DFT results

| formula | symmetry | functional | formation energy [eV/atom] |
|---|---|---|---|
| Sc2FeCuO5 | P-6m2 | DFT (r2SCAN) | -2.7 |
| Al2Cu2O5 | P2/m | DFT (r2SCAN) | -2.1 |
| Bi3Ni3Ti2 | P-1 | r2SCAN+rVV10 | -0.3 |
| Ag3SbO3 | Cmc21 | r2SCAN+rVV10 | -0.8 |
| Co2GaGe | P-6m2 | DFT (r2SCAN) | 0.0 |
| MnTa7Nb8S8 | P4mm | vdW-DF3-opt2 | -0.7 |
| NbBiSrO5 | Pnma | r2SCAN+rVV10 | -2.6 |
| Ga3CrTe6 | P21/m | r2SCAN+rVV10 | -0.4 |
| Au3Os5W12Ta12 | Im-3 | DFT (r2SCAN) | -0.1 |
| InFe2Th2 | Cmmm | DFT (r2SCAN) | -0.1 |
| SrNiN | Cmcm | DFT (r2SCAN) | -0.6 |
| LaScSnO5 | Pnma | r2SCAN+rVV10 | -3.0 |